When Hg2SeTe in P3m1 (+3% uniaxial strain along [11-20], other dimensions held) is calculated with HSE06 (remark: doubtful: the gap is so narrow that the bands may be crossed or inverted), the calculated band-gap energy is 0.1 eV. When WRu3 in P63/mmc is calculated with PBE (remark: doubtful: it includes the strain energy of another functional's geometry), the enthalpy of formation is 0.0 eV per atom.